r²SCAN with HSE06 band edges predicts that a K substitutional on Ba in BaAl4O7 in Pnma (in the growth that favours it most) (remark: further charges may be stable) has an energy of defect formation with the Fermi level at the gap centre of 0.11 eV.
DFT-HSE06 gives the (20-1) surface of Si2Te3S in Cm (ending in Te over Te and 2 Si, from the bulk band edges) an IP of 5.43 eV.
DFT-r2SCAN predicts that a random alloy of In0.875Mn0.125N in P63mc has a mixing enthalpy of 51.5 meV atom⁻¹, a symmetric Margules parameter W of 0.941 eV per shared site, a net spin moment m_s of 0.00 μB per atom, a density of 6.69 g/cm3 and a deviation from Vegard's law, (V − V_Vegard)/V_Vegard of 0.8 %.
PBE0 gives the Be–vacancy complex (Be(Ga)–V(Ga)) in beta-Ga2O3 in C2/m (remark: Be_Ga–v_Ga can rearrange into a lower defect) a trap level E_t − E_v (3-/2-) of 2.82 eV.
r²SCAN with HSE06 band edges gives a vacancy on the O sublattice in Ba3MoO6 in C2/m (site 4i at 0.3 0 0.2) (remark: further charges may be stable; The perfect crystal gains by a distortion that a defect or a carrier set off in another calculation, so it is probably unstable at 0 K, and these numbers are for the undistorted form) a zero-phonon line (ZPL) for hole capture at q = +1 of 3.08 eV, a reorganisation energy λ for hole capture by a centre of charge +1 of 0.70 eV, an average vibrational quantum for hole capture by a center of charge +1 of 81 meV, a lower bound on the HR factor for hole capture at charge +1 of 8.7, a classical barrier height E_b for nonradiative h⁺ capture at q = +1 of 2.02 eV and a photoluminescence peak energy for radiative recombination of a valence-band hole with the defect in charge state +1 of 2.38 eV.
r²SCAN+rVV10 with HSE06 band edges predicts that H in an interstitial position in CsGaSe3 in P21/c has a number of unpaired spins in charge state +1 of 0.00, a number of unpaired spins in charge state 0 of 1 and a number of unpaired spins in charge state -1 of 0.00.
DD-RSH-CAM predicts that a Co substitutional on Ge in K3Ge(OH)S3·H2O in P-1 (remark: further charges may be stable) has a trap level E_t − E_v (-/0) of 1.54 eV, a trap depth E_c − E_t (-/0) of 4.31 eV, a trap level E_t − E_v (2-/-) of 3.11 eV and a trap depth E_c − E_t (2-/-) of 2.74 eV.
DFT-r2SCAN gives the (10-11) surface of 2H-AgNiO2 in P63/mmc (ending in half a plane of Ni over O) an average surface stress (f_xx + f_yy)/2 (positive in tension) of 1.3 N/m.
DFT-r2SCAN gives the In4Sn3O12 (01-1) surface in P1 (O-terminated, with O, 2 O and O beneath, from the bulk band edges) an electron affinity (EA) of 5.41 eV.
DFT-r2SCAN predicts that the dhcp La (10-12) surface in P63/mmc (La-terminated, with 2 La beneath) has a displacement of surface lanthanum atoms away from the middle of the slab of -0.08 Å.
DFT-r2SCAN gives a random alloy of Zn2MoO4(Se0.5Te0.5O3) in P21 a mean atomic volume of 14.0 A^3/atom.
DFT-HSE06 predicts that the Ag2MgInF7 (110) surface in Imma (terminated by half a layer of F, with F and 2 F beneath, from the bulk band edges) has an IP of 7.98 eV.